Calculated properties

r²SCAN+rVV10 with HSE06 band edges run on rhombohedral Bi2Se2S (R3m), sulfur-on-selenium antisite defect, under growth conditions most conducive to the defect, on the 3a site at (0, 0, 0.6) finished: formation energy in the +2 charge state with the Fermi level at the valence band maximum = 0.55 eV, formation energy in the 0 charge state with the Fermi level at the valence band maximum = 0.04 eV
HSE06 run on monoclinic zirconium dioxide (P21/c), defect pair of tantalum replacing zirconium and gallium replacing zirconium (remark: the host may rearrange around Ga_Zr–Ta_Zr(+2); shallow levels aren't counted) finished: most positive stable net charge = 2 e
r²SCAN run on zinc-blende GaAs (F-43m), B on Ga's site next to O on As's site (remark: B_Ga–O_As(-3) has rearranged away from the named sites) finished: metastable (2−/3−) thermodynamic transition level above the valence band edge = 0.82 eV
r²SCAN+rVV10 run on (11-20)-oriented hexagonal HgRb6Se4 surface (P63mc), top layer Rb, then RbSe finished: E_surf = 0.31 J m⁻²
r²SCAN run on (110)-oriented orthorhombic Al3GaN4 surface (Pmn21), top layer GaN, then AlN, from the bulk band edges finished: CBM depth below vacuum = 2.05 eV
HSE06 run on cubic Cd4Te3Se (P-43m), cadmium vacancy (remark: further charges may be stable) finished: (2+/0) thermodynamic transition level above the valence band edge = 0.30 eV, (2+/0) thermodynamic transition level below the conduction band edge = 1.15 eV, (0/2−) thermodynamic transition level above the valence band edge = 0.60 eV, (0/2−) thermodynamic transition level below the conduction band edge = 0.84 eV
r²SCAN run on (001)-oriented triclinic Rb4B9S9 surface (P-1), top layer Rb, then S finished: energy of occupied surface states above the valence band maximum = 0.12 eV, isotropic part of the surface stress tensor (positive for tension) = -0.1 N/m
r²SCAN run on (110)-oriented orthorhombic indium vanadate surface, top layer O, then V and 2 O finished: surface relaxation Δz of the outer O atoms (relative to the slab center, outward positive) = -0.18 Å
r²SCAN run on (001)-oriented orthorhombic FeTaAs surface (Pnma), top layer Fe, then As finished: surface relaxation Δz of the outer Fe atoms (relative to the slab center, outward positive) = 0.01 Å
r²SCAN with HSE06 band edges run on K2(OH)Br (P21/m), interstitial O finished: (+/0) thermodynamic transition level above the valence band edge = 0.85 eV, (+/0) thermodynamic transition level below the conduction band edge = 4.32 eV, (0/−) thermodynamic transition level above the valence band edge = 3.74 eV, (0/−) thermodynamic transition level below the conduction band edge = 1.44 eV, (−/2−) thermodynamic transition level above the valence band edge = 4.52 eV, (−/2−) thermodynamic transition level below the conduction band edge = 0.65 eV
HSE06 run on (001)-oriented triclinic SnHf3Sr4O12 surface (P-1), top layer 2 O, then 2 Hf, from the bulk band edges finished: VBM depth below vacuum = 6.72 eV
r²SCAN run on Al0.633In0.367N (P63mc), random substitutional alloy finished: average indium–nitrogen nearest-neighbour (NN) separation = 2.13 Å, average aluminum–nitrogen nearest-neighbour (NN) separation = 1.92 Å